First-principles data

Compound & Symmetry & Case & experiment & Functional & Remark & Result \\
\hline
ZrSnPt2S8 & P3m1 & neutral Li interstitial, 36-atom cell & - & HSE06 & doubtful & cell spin magnetic moment 0.500 Bohr magnetons; max. atomic spin moment ms 0.098 Bohr magnetons \\
monoclinic Pt2SSe7Sn2 & Cm & 2D slab, 2-layer-thick film & - & r2SCAN & doubtful & CBM depth below vacuum 4.77 eV \\
GdPdIn & P-62m & (10-10) surface, 6.6 Å film & - & PBEsol & - & mean nearest-neighbor separation 2.809 Å; slab thickness between the outermost nuclei 4.994 Å; minimum interatomic distance 2.723 Å \\
monoclinic manganese gallate (MnGa2O4) & C2/m & (010)-oriented surface, film 6.0 angstroms in thickness & - & r2SCAN+rVV10 & not the ground state & net magnetic moment μ 0.71 μB per atom \\
Ba2IrO3 & Immm & (010) surface, 8.0 Å film & - & HSE06 & - & density of states within about 0.2 eV of the Fermi energy 0.358 states/eV per atom \\
InGa4PSb4 & R3m & (11-20) surface, 8.6 Å film & - & HSE06 & doubtful: it includes the strain energy of another functional's geometry & surface formation energy 0.42 J/m² \\
hexagonal Au4SrZn6 & P-6m2 & Cd_{Au} (9-fold site), Cd doping level: 25% & - & r2SCAN & - & density of states within about 0.4 eV of the Fermi energy 0.337 states/eV per atom \\
KAsF4 & C2 & - & - & HSE06+BSE & - & median optical excitation energy 9.230 eV \\
monoclinic Cd3S2Se4Te2Zn5 & Cm & - & - & vdW-DF3-opt1 & doubtful: the gap is so narrow that the bands may be inverted & harmonic mean of the directional hole effective masses 0.132 m0 \\
trigonal Mo2Ta & P-3m1 & - & - & PBEsol & - & density of states within about 0.4 eV of the Fermi energy 0.552 states/eV per atom \\
Sc3ZnN & Imma & neutral N vacancy, 30-atom cell & - & r2SCAN+D3(BJ) & - & theoretical energy separation between the highest filled and lowest empty states 0.000 eV \\
monoclinic FePSe(001) slab & P2_1/c & film 7.9 angstroms in thickness & - & TM & doubtful: it includes the strain energy of another functional's geometry & surface formation energy 0.97 J/m² \\
monoclinic C8Si5Ta3 & Pm & Al_{Si} (site 4 of 5), 1 out of 10 & - & r2SCAN+SOC & doubtful: it includes the strain energy of another functional's geometry & ΔE_sub -0.88 eV \\
trigonal AsBaBeH & P3m1 & - & - & DD-RSH-CAM & - & theoretical band gap Eg 2.17 eV \\
tetragonal AlMo(100) slab & P4/nmm & film 4.8 angstroms in thickness & - & HSEsol & doubtful: it includes the strain energy of another functional's geometry & surface formation energy 3.04 J/m² \\
tetragonal AgMgPd2 & P4/mmm & neutral V_{Mg}, 32-atom cell, chemical potentials of the pure elements & - & HSE06 & doubtful: it includes the strain energy of another functional's geometry & formation energy 3.20 eV \\
tetragonal FeNi14Si & P4/mmm & neutral Si_{Ni} (site 3 of 5), calculated in a cell of 32 atoms & - & optPBE-vdW & - & density of states within about 0.4 eV of the Fermi energy 1.312 states/eV per atom; spin polarization near the Fermi level -32.21 %; cell spin magnetic moment 14.15 Bohr magnetons; max. atomic spin moment ms 2.709 Bohr magnetons \\
hexagonal Sc3Zr & P-6m2 & Hf_{Zr}, 1 out of 9 & - & r2SCAN & - & a-axis lattice constant 3.303 Å; c 10.34 Å; ⟨dNN⟩ (dopant site, 12-fold coordination) 3.224 Å; volumetric strain based on volume per atom -0.157 % \\
monoclinic molybdenum tetrabromide (MoBr4) & C2/m & neutral V_{Br} (site 1 of 3), calculated in a cell of 30 atoms & - & HSE06 & - & theoretical widest band gap in the vicinity of the Fermi level 0.279 eV; theoretical energy separation between the highest filled and lowest empty states 0.197 eV; cell spin magnetic moment 9 Bohr magnetons; max. atomic spin moment ms 2.163 Bohr magnetons \\
tetragonal RhTa & P4/nmm & - & - & PBEsol & without LO-TO splitting & highest Γ-point phonon frequency 200 cm-1 \\
monoclinic copper selenate (CuSeO4) & C2/c & Nb_{Se}, 1 out of 6 & - & DD-r2SCANH & doubtful: the k-mesh, or the interpolation on it, may be too coarse & theoretical widest band gap in the vicinity of the Fermi level 3.421 eV; theoretical energy separation between the highest filled and lowest empty states 0.717 eV \\
2H-niobium diselenide & P6_3/mmc & Te_{Se}, 1 out of 16 & - & optB88-vdW & doubtful: it includes the strain energy of another functional's geometry & ΔE_sub 0.65 eV \\
MnFeCo6Ga4 & I4/mmm & - & - & PBEsol & - & ρ 9.059 g/cm3; mean nearest-neighbor separation 2.445 Å; a-axis lattice constant 4.029 Å; c 16.79 Å; Fe–neighbour distance averaged over the 8 closest atoms 2.429 Å; Mn–neighbour distance averaged over the 8 closest atoms 2.429 Å \\
HfNbWC3 & P3m1 & (11-20) surface, 6.3 Å film & - & PET-MAD-S 1.6 (machine-learned potential) & - & surface formation energy 3.18 J/m² \\
monoclinic Al2In2N3P & Pm & - & - & HSE12s & - & density of states within about 0.4 eV of the Fermi energy 0.026 states/eV per atom \\
hexagonal CGa2Mo2 & P6_3/mmc & vanadium on the Mo site, V doping level: 6.25% & - & OFR2 & - & density of states within about 0.4 eV of the Fermi energy 0.448 states/eV per atom \\
La2Zn2Zr3 & - & slab cut parallel to the (11-20) plane, approximately 8 Å thick, indexed in the ordered unit cell, with Y on the outermost La sites & - & r2SCAN & - & work function 3.52 eV \\
monoclinic CsI4In2Tl & P2/m & Rb_{Cs}, 1 out of 4 & - & RS-DDH & - & theoretical widest band gap in the vicinity of the Fermi level 3.115 eV; theoretical energy separation between the highest filled and lowest empty states 3.115 eV \\
trigonal Pt2S6V & P-3m1 & Cr_{V}, 1 out of 4 & - & HSE06 & doubtful: it includes the strain energy of another functional's geometry & ΔE_sub 0.83 eV \\
LiHg2TlS4 & I-42m & Au substituting for Hg, 1 in 8 & - & HSE06 & doubtful & theoretical widest band gap in the vicinity of the Fermi level 0.576 eV; cell spin magnetic moment 1 Bohr magnetons \\
D024 TiPd3 & P63/mmc & - & a = 5.49 Å (hP16) & r2SCAN & - & a-axis lattice constant 5.506 Å; c 8.991 Å; ρ 10.33 g/cm3; mean nearest-neighbor separation 2.751 Å; Ti–neighbour distance averaged over the 12 closest atoms 2.753 Å \\
monoclinic CdCu2SSe3Sn & Cm & As_{Se} (site 2 of 2), 1 out of 12 & - & r2SCAN & - & a-axis lattice constant 8.135 Å; unit cell dimension b 8.185 Å; c 6.968 Å; ⟨dNN⟩ (dopant site, 4-fold coordination) 2.457 Å; volumetric strain based on volume per atom -0.171 % \\